DFT results

We ran DFT-r2SCAN on the (112̄0) PbSnSTe surface (R3m) (11.0 Å thick) and found that its electron affinity is 3.85 eV.
We ran DFT-PBE on a neutral Sb vacancy in Na3SbSe3 (P213) (28-atom cell) and found that its mean outward shift of the defect site's first shell of neighbours is -0.302 Å and its largest shift of a host atom is 2.190 Å.
When Cd substituting for Li in Li2AuP (P63/mmc) (1 in 16) is calculated with DFT-PBE, the lattice constant a is 4.316 Å, the lattice constant c is 7.842 Å, the mean distance from the doped site to its 11 nearest neighbours is 2.897 Å and the change in volume per atom is 1.649 %.
When Al₂YLaO₆ (R32) is calculated with HSE06@PBE, the calculated band gap is 6.68 eV.
When ordered Si₀.₅Sn₀.₁₂₅Ge₀.₃₇₅ (Pm3̄m) is calculated with PET-OMAD-S (machine-learned potential), the shear modulus (Hill average) is 34.99 GPa, the Young's modulus (Hill average) is 92.09 GPa, the Poisson's ratio (Hill average) is 0.316, the longitudinal speed of sound in a polycrystal is 5.082 km/s, the transverse speed of sound in a polycrystal is 2.637 km/s and the elastic Debye temperature is 332.1 K.
When Cu substituting for Fe (site 3 of 4) in Fe7Co4Ni3 (P4/mmm) (14.3% Cu) is calculated with DFT-PBEsol, the lattice constant a is 2.844 Å, the lattice constant c is 19.02 Å, the mean distance from the doped site to its 14 nearest neighbours is 2.590 Å and the change in volume per atom is -0.076 %.
We ran DFT-PBE on a neutral arsenic vacancy in Tl₃AsSe₂S (Cm) (28-atom supercell, referenced to the pure elements) and found that its formation energy is 1.75 eV.
When a film, in (112̄0) orientation, of SrRbCO₃F (around 8 Å in thickness) is calculated with DFT-PBEsol, the lattice constant a is 4.761 Å, the lattice constant b is 9.130 Å, the mean distance to the nearest neighbour is 1.836 Å and the height between the outermost atoms is 7.390 Å.
When palladium (Pd) is calculated with PET-OMAD-S (machine-learned potential), the bulk modulus is 206 GPa. Experimentally, it has a bulk modulus of 181 GPa (fcc).
We ran DFT-r2SCAN on a tin atom occupying a nitrogen lattice site in Ga₂NAs (R3m) (1 out of 7) and found that its substitution energy is 0.43 eV.
When a silicon atom occupying a nitrogen lattice site in beta-gallium nitride (1 out of 16) is calculated with DFT-r2SCAN, the net spin moment of the cell is 1 μB and the largest spin moment on one atom is 0.162 μB.
We ran DFT-PBE on a neutral niobium antisite on the tantalum site in NbTa₂C₃ (I4/mmm) (30-atom supercell, referenced to the pure elements) and found that its formation energy is 0.05 eV.
When the (1 0 0) SnCdTl₂Te₄ surface (I4̄2m) (4.3 Å thick) is calculated with PBE0@PBE, the calculated smallest direct gap is 2.250 eV.
We ran DFT-PBEsol on a neutral sulfur antisite on the selenium site in ordered CdS₀.₅Se₀.₅ (P4/mmm) (32-atom supercell, referenced to the pure elements) and found that its formation energy is -0.21 eV.
We ran r2SCAN+rVV10 on Sb₄SSe₃Te₂ (Cm) (remark: doubtful) and found that its mean electron effective mass is 1.14 electron masses.
When AlGaCoRu (P4mm) is calculated with SevenNet-0 (machine-learned potential), the bulk modulus is 198 GPa.